First-principles data

Task: estimate the PET-OMat-S (machine-learned potential) result for Nb4CrC2N3 [P-6m2].
Answer: formation energy per atom -0.7 eV per atom

Task: estimate the GGA-PBEsol result for NbTiAlC [P63mc].
Answer: crystal density 5.370 g/cm³ and mean nearest-neighbour distance 2.302 angstrom

Q: What does GGA-PBEsol give for lanthanum orthotantalate [P-4m2]?
A: The theoretical E_gap is 1.9 eV.

Q: What does r²SCAN+SOC give for zinc-blende gallium bismide?
A: The theoretical E_gap is 0.0 eV.

Q: What does SevenNet-0 (machine-learned potential) give for Ga2NAs [P3m1]?
A: The average volume per atom is 18 A^3/atom.

Q: What does MACE-MPA-0 (machine-learned potential) give for Mn2FeNi9 [Cmmm] (+2% (001) biaxial strain, out-of-plane dimension fixed)?
A: The E_strained − E_unstrained is 11.81 meV atom⁻¹ and the average in-plane stress (σxx + σyy)/2 (tensile > 0) is 7.896 GPa.

Task: estimate the EAM (force field) result for W3Cu [P2/m].
Answer: average volume per atom 15 A^3/atom

Q: What does PBEsol+D3 give for Zn3Sn5O8 [P4mm] (lattice fixed to that of Cd3Sn5O8)?
A: The theoretical E_gap is 0.0 eV.

Q: What does r2SCAN meta-GGA give for NaScHf2O6 [Amm2]?
A: The electron band mass is 0.71 m₀.

Q: What does GGA-PBEsol give for high quartz (silicon dioxide) (uniaxial [1-100] strain of -0.75%)?
A: The avg. transverse strain εT is 0.242 %.

Q: What does GGA-PBEsol give for HgMgSe2 [P63mc]?
A: The crystal density is 5.762 g/cm³, the mean nearest-neighbour distance is 2.601 angstrom, the unit-cell parameter a is 4.287 angstrom, the lattice constant c is 13.87 angstrom and the average nearest-neighbor distance at the 4-coordinate Mg site is 2.585 angstrom.

Q: What does GGA-PBEsol give for Ba3Zr2O7 [I4/mmm] (on the lattice of Sr3Zr2O7)?
A: The theoretical E_gap is 3.0 eV.

Task: estimate the GGA-PBEsol result for BaHgAsF [P4/nmm].
Answer: lowest optical phonon frequency at Γ (imaginary shown as negative) 43.68 cm^-1

Q: What does GGA-PBEsol give for SnSiS2Se2 [C2] (+3% (001) biaxial strain)?
A: The unit-cell parameter a is 8.403 angstrom, the b-axis lattice constant is 9.732 angstrom, the lattice constant c is 5.697 angstrom, the crystal density is 3.732 g/cm³, the mean nearest-neighbour distance is 2.238 angstrom and the minimum first-shell distance around Sn is 2.452 angstrom.

Task: estimate the r2SCAN meta-GGA result for Pb2SbTaO6 [P4/mmm] (lattice fixed to that of Ba2SbTaO6).
Answer: average DOS within approximately ±0.2 eV of the Fermi level 0.164 states/eV per atom

Task: estimate the rev-vdW-DF2 result for stannous bromide [Pnma] (remark: doubtful).
Answer: hole effective mass mh* harmonically averaged over directions 0.860 m₀

Task: estimate the DFT-LDA result for SnBi2S6 [R3] (+2% (0001) biaxial strain).
Answer: average DOS within approximately ±0.2 eV of the Fermi level 0.465 states/eV per atom

Q: What does EAM (force field) give for Fe2PtNi5 [Pmmm]?
A: The average volume per atom is 11 A^3/atom.

Q: What does HSE06@PBE give for GaAlAsSb [R3m]?
A: The theoretical E_gap is 1.1 eV.

Q: What does rVV10 give for WMo3SeTe7 [P3m1] (-1.5% (0001) biaxial strain)?
A: The electron band mass is 0.54 m₀.

Task: estimate the GGA-PBE result for 14H-carborundum [P3m1] (-3.6% (0001) biaxial strain).
Answer: electron band mass 0.53 m₀
When unstrained SiC (α, wurtzite, P63mc) is measured, the electron mass is 0.6 m_e.

Task: estimate the DFT-LDA result for HfSnSi2O8 [I-4m2].
Answer: hole effective mass mh* harmonically averaged over directions 2.291 m₀

Task: estimate the WC result for body-centered cubic strontium.
Answer: bulk elastic modulus 15 GPa
In the lab, Sr (Fm-3m) shows a bulk modulus of 12.2 GPa (compressibility).

Task: estimate the GGA-PBE result for Cu2NiSn [Cmcm] (+1% (001) biaxial strain).
Answer: unit-cell parameter a 5.423 angstrom, b-axis lattice constant 9.715 angstrom, lattice constant c 4.291 angstrom, crystal density 8.947 g/cm³, mean nearest-neighbour distance 2.599 angstrom and minimum first-shell distance around Ni 2.649 angstrom